Simulation summary

compound & symmetry & case & functional & result \\
\hline
Sr3SnS4 & Pmmm & (010) surface & r2SCAN+rVV10 & surface energy per unit area 0.52 J/m2 \\
La$_{4}$Er$_{2}$O$_{9}$ & C2/m & - & HSEsol & atomic volume 15.3 Å³/atom \\